Computed values

We ran r²SCAN+rVV10 shifted to the HSE06 gap on Sr4OCl6 (space group P63mc) and found that its RI (long-wavelength limit) is 1.74, its ε_∞ is 3.01, its refractive index n (λ = 589 nm) is 1.76, its long-wavelength refractive-index anisotropy is 0.006, its refractive-index anisotropy at 589 nm is 0.006 and its Abbe's number is 49.
We ran r²SCAN+rVV10 shifted to the HSE06 gap on tetragonal Fr2PoBr4Cl2 (space group #139) and found that its RI (long-wavelength limit) is 2.06, its ε_∞ is 4.23, its refractive index n (λ = 589 nm) is 2.16, its long-wavelength refractive-index anisotropy is 0.120, its refractive-index anisotropy at 589 nm is 0.170 and its Abbe's number is 12.
We ran r²SCAN shifted to the HSE06 gap on Sr2MnZrS5 (space group Cmc21) and found that its RI (long-wavelength limit) is 2.47, its ε_∞ is 6.10, its refractive index n (λ = 589 nm) is 2.72, its long-wavelength refractive-index anisotropy is 0.145, its refractive-index anisotropy at 589 nm is 0.203 and its direct absorption edge (α = 1 μm⁻¹) is 2.07 eV.
We ran r²SCAN+rVV10 shifted to the HSE06 gap on tetragonal C16H8O10Sc2 (space group #98) and found that its RI (long-wavelength limit) is 1.48, its ε_∞ is 2.20, its refractive index n (λ = 589 nm) is 1.52, its long-wavelength refractive-index anisotropy is 0.144, its refractive-index anisotropy at 589 nm is 0.164 and its Abbe's number is 17.